| crystal | symmetry | system | functional | remark | result |
|---|---|---|---|---|---|
| α-cristobalite SiO2(101) with 4.9 single silanols per nm² | - | etch step (*O)3Si(OCH3) + HF(g) → (*O)2SiF(OCH3) + *OH (HF breaking the Si-O back bond), 1.63 nm² cell | r2SCAN+rVV10 | the product has a lower form; charges from the smooth valence density | total Bader charge of the gas-derived atoms in the adsorbed product state -0.17 e |
| hexagonal niobium diboride | P6/mmm | vacancy-assisted Be migration, Nb-site substitutional–vacancy pair, vacancy also on the Nb site | r²SCAN | - | QTAIM (Bader) net atomic charge of Be at the saddle point 1.54 e; m_Be at the TS 0.08 μ_B; defect relaxation volume in the saddle-point configuration -1.7 Å³; shortest Be-B interatomic distance at the saddle point 2.03 Å; shortest Be-Nb interatomic distance at the saddle point 2.51 Å |